{"compound": "CrSbPo", "space_group": "Pca2₁, orthorhombic", "method": "r2SCAN+rVV10", "total magnetic moment per atom [μB/atom]": 1.00}
{"compound": "BaAu₂As₂", "space_group": "I4/mmm, tetragonal", "method": "r2SCAN", "total magnetic moment per atom [μB/atom]": 0.00}
{"compound": "LuY₂O₄I", "space_group": "C2/m, monoclinic", "method": "HSE06", "total magnetic moment per atom [μB/atom]": 0.00}
{"compound": "Sr2ScRuO6", "space_group": "I4/m", "method": "r2SCAN", "total magnetic moment per atom [μB/atom]": 0.00}
{"compound": "Mn3Fe2O8", "space_group": "C2/m", "method": "r2SCAN+U", "total magnetic moment per atom [μB/atom]": 0.00}
{"compound": "PdF₄", "space_group": "Fdd2, orthorhombic", "method": "r2SCAN+rVV10", "total magnetic moment per atom [μB/atom]": 0.00}
{"compound": "BeTiN2", "space_group": "I-42d", "method": "r2SCANh", "total magnetic moment per atom [μB/atom]": 0.00}
{"compound": "FeSbF₈", "space_group": "C2/m, monoclinic", "method": "r2SCAN", "total magnetic moment per atom [μB/atom]": 0.00}
{"compound": "NaFeS2", "space_group": "P1", "method": "r2SCAN+rVV10", "total magnetic moment per atom [μB/atom]": 0.00}
{"compound": "Sr₂GeTcO₆", "space_group": "P4/mmm, tetragonal", "method": "r2SCAN", "total magnetic moment per atom [μB/atom]": 0.00}
{"compound": "CaI₂", "space_group": "P-3m1, trigonal", "method": "r2SCAN+rVV10", "total magnetic moment per atom [μB/atom]": 0.00}
{"compound": "LiYTe2", "space_group": "P3m1", "method": "PBE", "total magnetic moment per atom [μB/atom]": 0.00}
{"compound": "MnZnGa", "space_group": "P4/nmm, tetragonal", "method": "r2SCAN", "total magnetic moment per atom [μB/atom]": 0.00}
{"compound": "CaLu₃ON₃", "space_group": "P4/mmm, tetragonal", "method": "r2SCAN", "total magnetic moment per atom [μB/atom]": 0.00}
{"compound": "K₂Ca₂CuO₂(CO₃)₂", "space_group": "Ccce, orthorhombic", "method": "r2SCAN", "total magnetic moment per atom [μB/atom]": 0.00}
{"compound": "LiBrO₄", "space_group": "I-4, tetragonal", "method": "r2SCAN", "total magnetic moment per atom [μB/atom]": 0.00}